Computed values

Within MS-B86bl, Si$_{2}$WZr$_{2}$ (space group P4/mbm) is found to have a D(E) averaged from about 0.4 eV below to about 0.4 eV above E$_{F}$ of 0.365 states/eV per atom.

Within GGA-PBEsol, a Se-for-P substitution in NaCl-type NpP (6.25% Se) is found to have a D(E) averaged from about 0.4 eV below to about 0.4 eV above E$_{F}$ of 2.965 states/eV per atom, a spin polarization P close to the Fermi level of 84.78 %, a total spin magnetic moment of the cell of 57.84 μB and a largest atomic spin magnetic moment of 3.163 μB.

A neutral Al interstitial in Al$_{4}$In$_{2}$P$_{5}$Sb (space group P3m1) (36-atom cell) was studied in r2SCAN+D4 (remark: doubtful: the moment doesn't fit the electron count, so bands are partly filled on this k-mesh), where its total spin magnetic moment of the cell equals 0.556 μB and its largest atomic spin magnetic moment equals 0.051 μB.

Within MACE-MPA-0+D3(BJ) (machine-learned potential), a Cu-for-Zn substitution in a sheet of S$_{2}$SnZn (1 in 8) is found to have a ΔE$_{sub}$ of 1.0 eV.